Calculated properties

* YRhIn₄Ga in P4/mmm: r²SCAN real permittivity ε′ at 633 nm -4.2, imaginary part of the relative permittivity at 633 nm 25
* V₆Ga₂C in I4/mmm: r²SCAN real permittivity ε′ at 633 nm 1.6, imaginary part of the relative permittivity at 633 nm 23